Computed values

| formula | symmetry | functional | result |
|---|---|---|---|
| LiBiBr₄ | C2/m | r2SCAN+rVV10 | mean Bader basin volume (Li) 4.0 Å³; mean Bader basin volume (Bi) 21.7 Å³; mean Bader basin volume (Br) 38.2 Å³ |
| ZrRuIrSn | I-4m2 | DFT-r2SCAN | mean Bader basin volume (Zr) 12.2 Å³; mean Bader basin volume (Ru) 18.2 Å³; mean Bader basin volume (Ir) 21.2 Å³; mean Bader basin volume (Sn) 16.2 Å³ |
| CuCmOTe | P4/nmm | DFT-r2SCAN | mean Bader basin volume (Cu) 14.4 Å³; mean Bader basin volume (Cm) 18.6 Å³; mean Bader basin volume (O) 12.5 Å³; mean Bader basin volume (Te) 31.9 Å³ |
| K₂YbMoO₄(PO₄) | Ibca | DFT-r2SCAN | mean Bader basin volume (K) 20.2 Å³; mean Bader basin volume (Yb) 11.7 Å³; mean Bader basin volume (Mo) 11.4 Å³; mean Bader basin volume (P) 2.7 Å³; mean Bader basin volume (O) 16.7 Å³ |
| La₂Rh₄GaP₃ | P-4m2 | DFT-r2SCAN | mean Bader basin volume (La) 19.6 Å³; mean Bader basin volume (Rh) 17.6 Å³; mean Bader basin volume (Ga) 13.1 Å³; mean Bader basin volume (P) 16.4 Å³ |
| K₂LiTa₆O₁₂(PO₄)₃ | P1 | DFT-r2SCAN | mean Bader basin volume (K) 22.8 Å³; mean Bader basin volume (Li) 3.8 Å³; mean Bader basin volume (Ta) 9.1 Å³; mean Bader basin volume (P) 2.8 Å³; mean Bader basin volume (O) 16.1 Å³ |
| FeCo₆Si₃ | P2₁/m | DFT-r2SCAN | mean Bader basin volume (Fe) 10.2 Å³; mean Bader basin volume (Co) 10.9 Å³; mean Bader basin volume (Si) 10.4 Å³ |
| BaReO₄F | C2/m | DFT-r2SCAN | mean Bader basin volume (Ba) 25.8 Å³; mean Bader basin volume (Re) 11.3 Å³; mean Bader basin volume (O) 18.7 Å³; mean Bader basin volume (F) 17.1 Å³ |
| Cs₂Zn₃GeAs₄ | C222 | r2SCAN+rVV10 | mean Bader basin volume (Cs) 35.2 Å³; mean Bader basin volume (Zn) 14.9 Å³; mean Bader basin volume (Ge) 17.5 Å³; mean Bader basin volume (As) 30.8 Å³ |
| CrTa6C3S6 | C2/m | DFT-r2SCAN | mean Bader basin volume (Cr) 10.2 Å³; mean Bader basin volume (Ta) 11.6 Å³; mean Bader basin volume (C) 11.8 Å³; mean Bader basin volume (S) 21.6 Å³ |
| Ba₂NiPdIn₄ | Amm2 | DFT-r2SCAN | mean Bader basin volume (Ba) 28.8 Å³; mean Bader basin volume (Ni) 19.1 Å³; mean Bader basin volume (Pd) 24.4 Å³; mean Bader basin volume (In) 28.2 Å³ |
| MnTaVO₆ | P-31c | r2SCAN+U | mean Bader basin volume (Mn) 9.8 Å³; mean Bader basin volume (Ta) 9.0 Å³; mean Bader basin volume (V) 6.2 Å³; mean Bader basin volume (O) 12.5 Å³ |